In3NP2 in Cmc21, (110) surface, 11.5 Å film; DFT-r2SCAN; E_vac − E_VBM: 5.40 eV
fergusonite LaNbO4 in C2/c, (110) surface, 9.8 Å film; DFT-HSE06; E_vac − E_VBM: 6.16 eV
CaAl2O4 (monocalcium aluminate) in P21/m, no. 11, (010) surface, 7.5 Å thick; DFT-PBEsol; E_vac − E_VBM: 5.47 eV
2H-CuAlO2 in P63/mmc, (10-10) surface, 4.9 Å film; PBEsol+U; E_vac − E_VBM: 5.13 eV
Cu2HgIn2S5 in Cm, (010) surface, 3.9 Å film; DFT-HSE06; E_vac − E_VBM: 5.64 eV
AlGa3P3Sb (11-20) in R3m, no. 160, 4.0 Å thick; r2SCAN+D4; E_vac − E_VBM: 5.69 eV
CdZnS2 in Pmn21, (110) surface, 13.7 Å film; DFT-HSE06; E_vac − E_VBM: 6.57 eV
BiNbO4 (bismuth niobate) in Cmc21, no. 36, (110) surface, 3.8 Å thick; DFT (LDA); E_vac − E_VBM: 7.18 eV
SrO3 (100) in Aea2, no. 41, 11.7 Å thick; DFT-PBEsol; E_vac − E_VBM: 4.06 eV
Ca3SeC3 in P-6m2, (11-20) surface, 10.1 Å film; WC; E_vac − E_VBM: 3.26 eV
WBaN3 (010) in C2/m, no. 12, 3.9 Å thick; DFT-r2SCAN; E_vac − E_VBM: 2.92 eV
HgI2 in I41/amd, sheet, 2 layers; DFT (LDA); E_vac − E_VBM: 6.31 eV
GaSr2SbP (010) in P21/m, no. 11, 8.8 Å thick; r2SCAN+SOC; E_vac − E_VBM: 4.02 eV
Hf2ZrS4Se2 in Cm, sheet, 1 layer; DFT-PBEsol; E_vac − E_VBM: 5.95 eV
CaS2O6, Sc_Ca defect in a sheet, site fraction 1/4; DFT-r2SCAN; E_vac − E_VBM: 2.97 eV
Ca4BaTe5 (110) in C2/m, no. 12, 8.6 Å thick; DFT-r2SCAN; E_vac − E_VBM: 4.86 eV